First-principles data

## AlPSSn in P3m1, no. 156
LDA results
remark: doubtful: the gap is so narrow that the bands may be inverted
average electron effective mass: 0.38 m0

## As$_{2}$Ga$_{4}$NP in Pmm2, no. 25
PET-OMAD-S (machine-learned potential) results
atomic volume: 18.7 Å³ per atom

## Cu$_{9}$GaSc$_{2}$ in P4/mmm, no. 123
r2SCAN results
elastic stiffness coefficient c$_{33}$: 144.9 GPa
elastic stiffness coefficient c$_{44}$: 76.29 GPa
polycrystalline Poisson's ratio ν (Hill average): 0.339
aggregate compressional wave velocity V$_{P}$: 4.943 km s⁻¹
transverse wave speed c$_{T}$ in a polycrystalline solid: 2.442 km s⁻¹
Debye characteristic temperature from elastic data: 343.0 K

## BaHgI$_{2}$O$_{2}$Pb in Cm, no. 8
PBEsol results
formation energy: -1.41 eV per atom